## Li3LaBi2 (P-3m1)
DFT-r2SCAN results
maximum polar LO phonon wavenumber: 349 cm-1

## LaSn2 (Cmmm)
PBEsol + SOC results
SC transition temperature (mu star = 0.10): 1.4 K
SC transition temperature (mu star = 0.16): 0.46 K

## orthorhombic Cu1 P1 Se1 (Pnma, No. 62)
DFT-r2SCAN results
remark: may be too low, without LO-TO splitting
maximum phonon frequency: 430 cm-1

## tetragonal Al4 Ba1 O12 Sb2 (I4/m, No. 87), T = 600 K
DFT-r2SCAN results
lattice contribution to the thermal conductivity: 4.1 W m⁻¹ K⁻¹
monoisotopic lattice thermal conductivity: 4.1 W m⁻¹ K⁻¹
lattice thermal conductivity κL for 100 nm grains: 3.2 W m⁻¹ K⁻¹
lattice contribution to the thermal diffusivity: 1.2 mm²/s
heat capacity at constant volume (Cv): 3.30 MJ/(m³ K)
heat-capacity-weighted anharmonic phonon linewidth as a percentage of frequency: 2.0

## 4H-elemental silver (P63/mmc, No. 194), T = 300 K
DFT-r2SCAN results
median free path ℓ of the phonons that carry heat: 4.7 nm
median speed of heat-carrying phonons: 1.6 km s⁻¹
median relaxation time τ of the heat carriers: 2.4 ps

## cubic Ga12 Pt1 Y4 (Im-3m, No. 229)
DFT-r2SCAN results
maximum phonon frequency: 216 cm-1
mean vibrational frequency: 141 cm-1
first-moment Debye temperature: 270 K
largest gap in the phonon spectrum: 0 cm-1
E_ZPE: 26.2 meV/atom
heat capacity per unit mass at constant volume and 298 K: 0.293 J/(g K)

## monoclinic O4 Sn1 Ti1 (Cm, No. 8)
DFT-r2SCAN results
remark: signs depend on the cell's orientation
EO coefficient r33: 8.72 pm/V
EO coefficient r42: 5.01 pm/V
EO coefficient r11: -3.33 pm/V
EO coefficient r62: -3.21 pm/V
EO coefficient r13: 3.02 pm/V
EO coefficient r51: 2.90 pm/V

## monoclinic C1 F1 La1 N2 (P21/m, No. 11)
DFT-HSE06 results
ε∞: 3.83
refr. index: 1.96
optical birefringence: 0.472
below-gap reflectance: 0.105
electronic polarizability volume: 7.81 Å³ per formula unit

## monoclinic K1 Pr1 S4 Si1 (P21, No. 4)
r²SCAN and r²SCAN+rVV10 results
static k value: 9.6

## hexagonal Ga1 In1 O7 Zn4 (P63/mmc, No. 194), T = 300 K
DFT-r2SCAN results
lattice contribution to the thermal conductivity: 23 W m⁻¹ K⁻¹
monoisotopic lattice thermal conductivity: 25 W m⁻¹ K⁻¹
lattice thermal conductivity κL for 100 nm grains: 12 W m⁻¹ K⁻¹
lattice contribution to the thermal diffusivity: 8.4 mm²/s
heat capacity at constant volume (Cv): 2.78 MJ/(m³ K)
heat-capacity-weighted anharmonic phonon linewidth as a percentage of frequency: 1.2

## hexagonal scandium monotelluride (P63/mmc, No. 194)
PBEsol + SOC results
Drude plasma frequency: 2.2 eV
rms Fermi velocity √⟨v_F²⟩: 0.28 ×10⁶ m/s
DOS at EF summed over both spin channels: 0.58 per eV per atom
EPC constant λ: 0.29
electron–phonon transport coupling constant λtr: 0.33
median phonon energy weighted by α_tr²F(ω)/ω: 16 meV

## tetragonal Ca1 F4 Pd1 (I4/mcm, No. 140)
DFT-r2SCAN results
heat capacity per unit mass at constant volume and 298 K: 0.575 J/(g K)